Mo(C2H5)F* → Mo(C2H5)* + F* on Mo(110) / harmonic transition-state theory on RPBE//rev-vdW-DF2 / log10(kf/s⁻¹) at 200 °C 5.4 / log10(kf/s⁻¹) at 300 °C 6.7 / log10(kf/s⁻¹) at 400 °C 7.6 / log10 of the reverse rate constant in s⁻¹ at 300 °C, per site at unit coverages 11.7